DFT (r2SCAN) run on cubic perovskite NiAgF3 finished: formation energy = -1.81 eV per atom